Simulation summary

At the r2SCAN meta-GGA level, monoclinic Ti2NbC2 (C2/m, #12) shows a shear modulus of 129 GPa and a Young's modulus of 321 GPa.
At the r2SCAN meta-GGA level, ScPtIn (P-62m) shows a shear modulus of 39 GPa and a Young's modulus of 106 GPa.
At the r2SCAN+rVV10 level, tetragonal Tm4GaS3 (I4/mmm, #139) shows a shear modulus of 62 GPa and a Young's modulus of 153 GPa.
At the r2SCAN meta-GGA level, rhombohedral Li24PtNb7O32 (R3m, #160) shows a shear modulus of 62 GPa and a Young's modulus of 155 GPa.
At the r2SCAN meta-GGA level, orthorhombic MnFeSi (Pnma, #62) shows a shear modulus of 83 GPa and a Young's modulus of 214 GPa.
According to r2SCAN meta-GGA, Zr2InN (P63/mmc) has a shear modulus of 86 GPa and a Young's modulus of 216 GPa.
At the r2SCAN meta-GGA level, rhombohedral La2NiAl6Si4 (R-3m, #166) shows a shear modulus of 53 GPa and a Young's modulus of 131 GPa.
According to r2SCAN+U, cubic Nd3Fe3Sc2O12 (Ia-3d, #230) has a shear modulus of 72 GPa and a Young's modulus of 187 GPa.
At the r2SCAN meta-GGA level, monoclinic BaZn(SeO3)2 (P21/c, #14) shows a shear modulus of 15 GPa and a Young's modulus of 40 GPa.
At the r2SCAN+U level, Ba4MnTiO8 (Cmmm) shows a shear modulus of 57 GPa and a Young's modulus of 147 GPa.
At the r2SCAN meta-GGA level, pyrochlore Lu2Mn2O7 shows a shear modulus of 126 GPa and a Young's modulus of 318 GPa.
At the r2SCAN+rVV10 level, orthorhombic YPdSn (Pnma, #62) shows a shear modulus of 44 GPa and a Young's modulus of 116 GPa.